Simulation summary

G0W0 from r²SCAN gives orthorhombic Ti3V5Al [Imm2] (start: r²SCAN) a G0W0 electron lifetime at 2 eV of 4.5 fs, an electron IMFP at 2 eV (G0W0) of 0.8 nm, a hot-hole lifetime at 2 eV (G0W0) of 2.3 fs, a G0W0 hole inelastic mean free path at 2 eV of 0.5 nm and an electron IMFP at 5 eV (G0W0) of 0.4 nm.

hybrid DFT (HSE06) gives cubic TlLaTeSe [F-43m] a calculated bandgap energy of 1.88 eV.

DFT (r2SCAN) gives trigonal Li2In3Sn3 [P-3m1] a Fermi velocity (RMS average) of 5.99 10⁵ m/s, an unscreened plasma frequency along a of 3.25 eV, a Drude plasma frequency for E ∥ b of 3.25 eV and an unscreened plasma frequency along c of 2.31 eV.

DFT (r2SCAN) predicts that the (1 1 6) tetragonal Ca2ScPt7P3 surface [I-4m2] has a surface energy per unit area of 1.21 J m⁻².

DFT (r2SCAN) predicts that triclinic Si16BC14N [P1] has a bulk modulus K of 221 GPa.

DFT (r2SCAN) predicts that tetragonal rhodium orthovanadate (RhVO4) [I41md] has a calculated density of 5.96 g cm⁻³, a decomposition energy (negative if stable) of 24 meV atom⁻¹ and a cohesive energy of 5.41 eV atom⁻¹.

DFT (r2SCAN) predicts that hexagonal FePdP [P-62m] has a formation energy from the elements of -0.39 eV atom⁻¹.

r²SCAN+U predicts that monoclinic CrTi2V2O8 [Pc] has a calculated smallest valence-to-conduction band separation at the same k-point of 0.67 eV.

DFT (r2SCAN) predicts that the (10-10) hexagonal Ti2ReC3 surface [P63/mmc] has a work function φ of 4.39 eV.

r²SCAN+U predicts that YFeO3 [R3c] has a calculated density of 5.48 g cm⁻³ and a decomposition energy (negative if stable) of 49 meV atom⁻¹. Experimentally, YFeO3 (perovskite, Pnma) has a density of 5.667 g/cm³ (from unit-cell volume).

DFT (r2SCAN) predicts that tetragonal Ti3NbN4 [I4/mmm] (spin-orbit: if heavy) has a logarithmic average phonon frequency ω_log in r2SCAN, including any spin-orbit correction of 25.6 meV, an intrinsic London penetration depth from r²SCAN, with any correction for spin-orbit coupling of 36 nm, a clean-limit coherence length (r2SCAN, with any SOC correction) of 19 nm, a relative spread of the superconducting gap over the Fermi surface (r2SCAN, with any SOC correction) of 36 % and a λep⟨(ħω)²⟩ in r²SCAN, including any correction for spin–orbit coupling of 1319 meV².

hybrid DFT (HSE06) predicts that rhombohedral La2GeI2 [R-3m] has a calculated smallest valence-to-conduction band separation at the same k-point of 0.79 eV.